Calculated properties

## SnCoMn2 [#216], point defect Cr_Mn (next to 4 Mn and 4 Sn), site fraction 1/16
DFT-r2SCAN results
remark: doubtful: the run may have ended in a false, metastable or unconverged electronic or spin state
density of states within about 0.4 eV of the Fermi energy: 0.380 states/eV per atom
spin polarization P close to the Fermi level: -3.80 %
total magnetization of the cell: 71 μ_B
maximum local spin moment: 3.914 μ_B

## ZnNiY2O6(11-20) surface [#148], 8.1 Å thick film
DFT-r2SCAN results
surface energy per unit area: 1.3 J m-2